Compound & Symmetry & Theory & Result \\
\hline
KCuHfTe3 & Cmcm & r2SCAN+rVV10 & density 6.43 g/cm³; cohesive energy 4.11 eV/atom; states at Fermi level 0.029 per eV per atom \\
Lu$_{2}$CI$_{2}$ & R$\bar{3}$m & rev-vdW-DF2 & density 8.13 g/cm³; energy above competing phases -41 meV/atom \\